Calculated properties

DD-PBE0 on HSE06 geometries predicts that F on O's site next to F on O's site in θ-Al2O3 (C2/m) (charge -1, spin 1/2, on the O site with 3 Al at a mean 1.83 Å and the O site with 3 Al at a mean 1.79 Å, about C1 symmetry, nucleus: O with 3 Al at 1.79 to 1.84 Å, 3.36 Å from the atom with the most spin) has an isotropic ¹⁷O HFCC of -48.7 MHz, an anisotropic part b of the ¹⁷O hyperfine interaction (A∥ = a_iso + 2b) of -4.13 MHz, a ¹⁷O quadrupolar coupling constant C_Q of 2.73 MHz and a spin-up minus spin-down electron count in the atom's Voronoi cell of 0.035 electrons.
r²SCAN on HSE06 geometries predicts that C on O's site next to Si on Zr's site in monoclinic ZrO2 (P21/c) (charge -1, spin 1/2, on the O site with 4 Zr at a mean 2.21 Å, about C1 symmetry, nucleus: O with 3 Zr at 2.04 to 2.17 Å, 3.12 Å from the atom with the most spin) (remark: this charge is never the stable one; in a test radical the isotropic part was over 25% off the all-electron value) has an isotropic ¹⁷O HFCC of -7.90 MHz and an anisotropic part b of the ¹⁷O hyperfine interaction (A∥ = a_iso + 2b) of -3.36 MHz.
r²SCAN on HSE06 geometries gives a H interstitial complexed with Nb at the Hf position (H_i–Nb_Hf) in m-HfO2 (charge -1, spin 1/2, about C1 symmetry, nucleus: O with 3 Hf at 2.14 to 2.19 Å, 1 Nb at 2.25 Å and 1 H at 2.26 Å, 2.25 Å from the atom with the most spin) (remark: in a test radical the isotropic part was over 25% off the all-electron value) an isotropic ¹⁷O HFCC of 0.23 MHz and an anisotropic part b of the ¹⁷O hyperfine interaction (A∥ = a_iso + 2b) of -2.06 MHz.